Calculated properties

clean Mo(110) surface, Cl atom (in Cl3OW; bonded to W) of reacted WOCl4 (split into Cl3OW (on Mo) and Cl (on Mo)), θ = 0.89 nm⁻² by r²SCAN ΔSCF on r²SCAN+rVV10 geometries (remark: its lab check passed, but had no case like this; other products may be lower) → core-level Cl 2p3/2 binding energy (from the Fermi level, calibrated to one measured line) 198.55 eV